{"formula": "Ga vacancy (V_Ga) near the Al2O3/Ga-terminated GaAs(001) interface", "case": "0.1 Å into the GaAs from interface 1, the upper cation-terminated (001) face of GaAs against Al2O3, at a site bonded to 2 As + 3 O", "xc": "TASK", "remark": "one site in one model; includes a wider rearrangement of the stack; not converged with the cell's size; the same calculation in HSE06 missed its lab check", "U_eff = E(q+1) + E(q−1) − 2E(q) at q = -1 [eV]": 0.64, "U_eff = E(q+1) + E(q−1) − 2E(q) at q = -2 [eV]": -0.23}
{"formula": "aqueous conversion of [Y(NO3)(OH)(H2O)5]⁺ (dodecahedral, singlet, ligand bound by 2 O) to [Y(NO3)(OH)(H2O)6]⁺ (dodecahedral, singlet, ligand bound by 1 O)", "case": "balanced by liquid water; ligand, in any protonation state: nitrate", "xc": "ωB97M-V/SMD//B3LYP-D4 with 12 explicit outer waters and a learned potential's vibrations", "remark": "not checked against measurements; unsure by about 10 kJ/mol", "Gibbs energy change under standard-state conditions at 25 °C [kJ mol⁻¹]": 0.0}
{"formula": "O at the Σ9 (114)[1-10] symmetric tilt grain boundary in bcc W", "case": "interstitial, 1.17 solute atoms per nm²", "xc": "LAK + Landauer transport", "remark": "the same calculation in r2SCAN missed its lab check on pure metals' clean boundaries; may not be converged", "Δγ_GB (specific resistance change from the clean GB) [fΩ m²]": 0.060, "specific resistance [fΩ m²]": 1.60, "mean electron reflectance [%]": 55.1, "conductance per area from the Landauer formula [×10¹⁵ S/m²]": 0.3442}
{"formula": "2×1-reconstructed (100) face of germanium with one hydrogen atom chemisorbed on every dimer atom", "case": "band of the antisymmetric deformation of CH3 bonded to N (mixed with the antisymmetric deformation of CH3 bonded to C; 2 modes per cell) at the reacting site after the step Ge-H* + Hf(NEtMe)4 → Ge-NEtMe* + HfH(NEtMe)3, 1.3 nm² cell", "xc": "rev-vdW-DF2", "remark": "the product may have lower forms", "intensity-weighted harmonic frequency ΣI_iω_i/ΣI_i [cm-1]": 1434}
{"formula": "surface decomposition of Ir(C2H4)* to Ir* + C2H4* over Ir(100)", "xc": "optB88-vdW//rev-vdW-DF2", "remark": "this method puts whole depositions too far uphill", "reaction energy with each species adsorbed separately [eV]": 0.24}
{"formula": "rhombohedral barium titanate", "sg": "R3m", "case": "Ti-site Sb", "xc": "hybrid DFT (HSE06)", "remark": "this charge state isn't settled", "nearest-neighbour Sb–O distance, charge state +1 [Å]": 1.97, "off-center distance of the Sb dopant, charge state +1 [Å]": 0.17, "nearest-neighbour Sb–O distance, charge state 0 [Å]": 1.97, "off-center distance of the Sb dopant, charge state 0 [Å]": 0.20, "nearest-neighbour Sb–O distance, charge state -1 [Å]": 2.04, "off-center distance of the Sb dopant, charge state -1 [Å]": 0.19}
{"formula": "reaction Rh(MeCp)(chd)* → Rh(MeCp)* + chd* on Rh(111) precovered with 7.6 O per nm²", "case": "1.57 nm² cell, chd: 1,3-cyclohexadiene", "xc": "RPBE//rev-vdW-DF2", "remark": "includes a transfer of charge that depends on the cell, and is probably overstated; the layer has a lower arrangement that the search missed; the search may have missed a lower arrangement of the layer; DFT didn't follow the whole path", "forward activation barrier from the adsorbed reactant [eV]": 1.35}
{"formula": "hafnium diboride (HfB2)", "sg": "P6/mmm", "case": "interstitial Ta (Ta_{i}) diffusion", "xc": "DFT (r2SCAN)", "local magnetic moment on Ta in the most stable configuration [μ_B]": 0, "defect-induced volume change upon relaxation, lowest-energy state [Å^3]": 33.4, "shortest Ta–B interatomic distance in the most stable configuration [Å]": 2.00, "shortest Ta–Hf interatomic distance in the most stable configuration [Å]": 2.51}
{"formula": "hydrogenated amorphous Si network (H12Si108) in which 10% of the atoms are H", "case": "reaction Si-H + NH3 → Si-NH2 + H2 of one molecule with one Si-H bond, at one 1.5 Å bond picked as typical, with the attacked Si bonded to H at 1.50, Si at 2.33, Si at 2.35 and Si at 2.48 Å, and the leaving H to 1 Si", "xc": "r2SCAN+rVV10", "remark": "a learned potential made the glass; some cells of the glass have a lower form", "vibrational zero-point term in the reaction energy (starting from the free molecule and the gas-free glass, ending with the by-product as free gas) [eV]": -0.16}
{"formula": "first transition state in the aqueous oxidation of the Ge-Ge bond of Ge(GeH3)(OH)2-GeH3 (a cluster model of germanium) by peracetic acid", "case": "3 further explicit waters, etchant at 1 mol/L, multistep oxidation; at this point: Ge-O forms and H transfer", "xc": "B3LYP-D4/C-PCM", "distance between the central Ge and the leaving Ge [Å]": 2.442, "magnitude of the unstable-mode frequency [cm-1]": 83, "forming Ge–O bond distance [Å]": 2.672, "∠(incoming group···central atom–leaving group) [°]": 76}
{"formula": "self-trapped holes (a peroxide at charge +2) in amorphous Ga-Zn oxide (Ga:Zn = 1:5)", "case": "on atoms within a few Å of an O site at the top of the valence band, originally bonded to Zn at 1.90 Å, Zn at 1.98 Å, Zn at 1.98 Å, Zn at 2.01 Å", "xc": "HISS", "remark": "a learned potential made the glass; not checked against measurements, and a related check on crystals missed; a single hole may be bound too weakly; one site in one model; includes a lasting rearrangement of the glass", "E_CBM - E(+2/+1) [eV]": 1.71, "donor ionization energy (+1/0) [eV]": 2.73, "E(+2/+1) - E_VBM [eV]": 1.71, "E(+1/0) - E_VBM [eV]": 0.69}
{"formula": "hydroxylated α-Al2O3(0001) surface (15.3 bridging OH nm⁻²)", "case": "reaction O-AlMe(OiPr)* + H2O2 → O-Al(OMe)(OiPr)* + H2O (oxidant's insertion; following O-H* + AlMe2(OiPr) → O-AlMe(OiPr)* + CH4; the grafted Al is bonded to one O and one OH of the surface), 1.37 nm² cell", "xc": "ωB97M-V//r2SCAN+rVV10", "remark": "not checked against measurements; its electronic state is in doubt", "E_a from the adsorbed state [eV]": 1.24, "relative energy of the transition state (zero = separated reactants) [eV]": 0.29, "reverse activation energy from the adsorbed products [eV]": 4.98}
{"formula": "interface-adjacent O vacancy for o-HfO2(100) on a-SiO2", "case": "0.4 Å into the orthorhombic HfO2 from interface 2, at a site bonded to 2 Hf", "xc": "hybrid DFT (HSE06)", "remark": "one site in one model; this method missed its lab check", "thermodynamic transition level (+2/0) with respect to the valence band maximum of orthorhombic HfO2 [eV]": 4.64, "E_C − ε(+2/0) for orthorhombic HfO2 [eV]": 1.39, "(+2/0) charge transition level above the VBM of amorphous SiO2 [eV]": 5.06, "energy from the +2/0 transition level up to the amorphous SiO2 CBM [eV]": 2.41, "thermodynamic transition level (0/-2) with respect to the valence band maximum of orthorhombic HfO2 [eV]": 5.30, "E_C − ε(0/-2) for orthorhombic HfO2 [eV]": 0.74}
{"formula": "the reaction SiI3* → SiI2* + I* on Co/Si-terminated CoSi(100) precovered with 7.7 O per nm²", "case": "1.17 nm² cell", "xc": "r2SCAN+rVV10//rev-vdW-DF2", "remark": "the same calculation in rev-vdW-DF2 missed its lab check on clean surfaces' barriers; the surface itself rearranges; the energy of spin polarization is rev-vdW-DF2's; the layer rearranges into a lower form than its reference; the layer has a lower arrangement that the search missed; the saddle has no imaginary mode on a rigid slab; counts from the reactant's rearranged layer; the slab's lower magnetic state isn't used", "forward activation barrier from the adsorbed reactant [eV]": 0.24}
{"formula": "beta-silicon nitride", "case": "Si on the N site adjacent to Si-site Ti, charge +3, spin 1, on the N site with 3 Si at a mean 1.74 Å, about Cs symmetry, nucleus: Si with 4 N at 1.72 to 1.78 Å, 3.99 Å from the atom with the most spin, mean of 2 alike", "xc": "r2SCAN on HSE06 geometries", "net spin within the atom's Voronoi cell [electrons]": 0.004}
{"formula": "GaN", "sg": "P63mc", "case": "interstitial Be at the threading mixed (a+c) dislocation, Burgers vector 1/3⟨11-23⟩, line along [0001], glide plane (1-100), lowest core structure found, one defect per 10.4 Å of line", "xc": "HSE06 on r2SCAN geometries", "remark": "the same calculation in r2SCAN missed its lab check in Si; may not be converged with the cell's size", "binding energy to the dislocation in charge state +2 (positive = attractive) [eV]": 3.64}
{"formula": "post-reaction complex of the gas-phase ligand exchange Pt(acac)2 + SiH2I2 → Pt(acac)I + SiH2IOC(CH3)(CHC(CH3)(O))", "case": "singlet; acac: acetylacetonate", "xc": "PW6B95-D3(BJ)//ωB97X-D3(BJ)", "remark": "not checked against measurements", "ΔH(298 K) relative to separated reactants [kJ mol⁻¹]": -149.9}
{"formula": "surface reaction NbF5_ad → NbF4_ad + F_ad on Si-terminated NbSi2(10-12) in the presence of 7.8 coadsorbed Cl per nm²", "case": "1.53 nm² cell", "xc": "RPBE//rev-vdW-DF2", "remark": "the surface itself rearranges; the layer rearranges into a lower form than its reference; the layer has a lower arrangement that the search missed; counts from the reactant's rearranged layer; the reactant is unbound in this method, so this means little", "forward activation barrier from the adsorbed reactant [eV]": 1.00}
{"formula": "zinc-blende SiGe", "sg": "F-43m", "case": "Si-site Fe, an ordered alloy, charge -2, spin 2, about Td symmetry, nucleus: Ge with 3 Si at 2.38 to 2.39 Å and 1 Fe at 2.43 Å, 2.43 Å from the atom with the most spin, mean of 4 alike", "xc": "hybrid DFT (HSE06)", "remark": "the isotropic part lacks core polarization", "⁷³Ge principal hyperfine coupling constant of smallest magnitude [MHz]": -6.45, "intermediate-magnitude principal value of the ⁷³Ge hyperfine tensor [MHz]": -6.45, "⁷³Ge principal hyperfine coupling constant (largest in magnitude) [MHz]": -9.65}
{"formula": "one Si atom on free-standing graphene with a six-atom hole (one ring) whose 6 rim atoms each carry one F", "xc": "RPBE-D3(0) on r2SCAN+rVV10 geometries", "remark": "r2SCAN+rVV10 missed the one such barrier measured; partly strain, at r2SCAN+rVV10's lattice constant", "energy at the translocation transition state referenced to the gas-phase atom [eV]": -0.72, "energy at the highest point of the path through the sheet, relative to an adatom on the pristine sheet [eV]": -0.29}
{"formula": "tetragonal germanium dioxide", "case": "Ge-site Sb adjacent to Ge-site Si, charge +1, atom: O with 1 Si at 1.81 Å, 1 Ge at 1.96 Å and 1 Sb at 1.96 Å, 1.8 Å from the defect", "xc": "DFT (r2SCAN)", "ground-state Bader charge of O [e]": -1.39, "shift in the QTAIM atomic charge of O from its value in the defect-free crystal [e]": -0.10}
{"formula": "5-fold site on the ScF3(100) surface", "case": "reaction Sc* + 3 F* + 2 THF(g) → Sc vacancy + ScF3(THF)2(g) at a top Sc atom (originally bonded to 5 F), 1.62 nm² cell", "xc": "r2SCAN+rVV10", "remark": "not checked against measurements; includes a rearrangement of the surface; the vacancy's form may be peculiar to r2SCAN+rVV10", "overall reaction energy, normalized per atom removed [eV]": 2.86}
{"formula": "barium and tungsten co-doped tetragonal-phase HfO2 (P42/nmc), at 6.25% and 6.25% of cation sites, respectively", "case": "stress-free, one quasi-random Hf28Ba2W2O64 cell", "xc": "DFT (r2SCAN)", "remark": "the same calculation in r2SCAN+rVV10 missed its lab check; the tetragonal cell is distorted, and is tetragonal only on average", "ΔE relative to the polar Pca2_1 phase [meV per formula unit]": -4.9}
{"formula": "the reaction SiBr2N(CH3)2* → SiBrN(CH3)2* + Br* on Si-terminated C49-TiSi2(021) (axes a < c < b)", "xc": "harmonic transition-state theory on rev-vdW-DF2", "remark": "this method missed its lab check on barriers", "200 °C forward rate constant, log10(k/s⁻¹)": 11.5, "300 °C forward rate constant, log10(k/s⁻¹)": 11.6, "400 °C forward rate constant, log10(k/s⁻¹)": 11.7, "log10(k_rev/s⁻¹) at 300 °C, per site at unit coverages": 5.2}
{"formula": "tantalum carbide (TaC)", "sg": "Fm-3m", "case": "P in an interstitial position, most stable site, P takes a site of C and pushes that atom out, P next to 1 C, host C displaced off the lattice sites", "xc": "DFT (r2SCAN)", "minimum P-C distance [Å]": 1.82, "d(P–V_C) with the vacancy at the nearest ideal C site [Å]": 0.21}
{"formula": "second transition state of Si-O bond rupture in the wet etching of SiO2 by aqueous HF2⁻ (cluster model SiF3-OSiH3)", "case": "2 further explicit waters, etchant at 1 mol/L, associative path; at this point: Si-F forms and H transfer", "xc": "ωB97M-V/SMD//B3LYP-D4", "Si-O Wiberg bond order (bond to the leaving group)": 0.64, "IAO partial charge of the central Si [e]": 2.00, "q_IAO(leaving O) [e]": -1.04, "bond order (Wiberg) of the nascent Si–F bond": 0.19}
{"formula": "monoclinic hafnium oxide", "sg": "P21/c", "case": "Hf-site Nb adjacent to H in an interstitial position, net spin 0 μB at charge 0 and 1 μB at charge -1", "xc": "DD-r2SCAN", "configuration-coordinate difference ΔQ between the q = 0 and q = -1 equilibrium geometries [amu^½ Å]": 1.67, "maximum ionic displacement between the 0 and -1 charge states [Å]": 0.16}
{"formula": "AuSn", "sg": "P63/mmc", "case": "NiAs-type structure, in shear on (0001) along [2-1-10], other stresses relaxed", "xc": "DFT (r2SCAN)", "volumetric strain at a shear strain of 1.4% [%]": 0.0, "volumetric strain at a shear strain of 3.5% [%]": 0.1, "volumetric strain at a shear strain of 7% [%]": 0.3, "volumetric strain at a shear strain of 10.5% [%]": 0.7, "volumetric strain at a shear strain of 14% [%]": 1.3}
{"formula": "reaction RuCp2* → Ru(cyclo[CCHCHCHCH])(Cp)* + H* on Ru(0001)", "xc": "harmonic transition-state theory on rev-vdW-DF2", "remark": "this method missed its lab check on barriers; an adsorbate's ring lies on the surface, and has nearly left its metal", "log10(k_rev/s⁻¹) at 300 °C, per site at unit coverages": -10.7}
{"formula": "Sb-substituted 2H-MoSe2 (P63/mmc, 6.25% of the Se sublattice, 2.0×10²¹ dopants/cm³)", "case": "bulk layered crystal, periodic array of neutral dopants, at the undoped r2SCAN+rVV10 lattice, no spin-orbit coupling", "xc": "LAK on r2SCAN+rVV10 geometries", "remark": "not checked against measurements", "energy of the VBM above the Fermi level for the undoped host at the same hole concentration, assuming rigid bands [eV]": 0.464, "D(E_F) for rigid bands of the pure host at matched hole density [per eV per cm³]": 1.3e+22}
{"formula": "Zn4SeS3", "sg": "P-43m", "case": "Zn-site Sn, an ordered alloy", "xc": "DD-RSH-CAM", "remark": "a charge may not be stable", "E(+2/+1) - E_VBM [eV]": 1.93, "E_CBM - E(+2/+1) [eV]": 1.78, "E(+1/0) - E_VBM [eV]": 1.97, "donor ionization energy (+1/0) [eV]": 1.74}
{"formula": "AlN(10-10) slab with a single H adsorbed on every top-layer N and a single NH2 on every top-layer Al", "case": "band of the rock of NH2 bonded to Al (6 modes per cell) at the reacting site before the step N-H* + MoO2Cl2 → N-MoO2Cl* + HCl, 0.9 nm² cell", "xc": "r2SCAN+rVV10", "minimum harmonic wavenumber among the band's modes [cm-1]": 730, "ω_harm (highest mode of the band) [cm-1]": 756}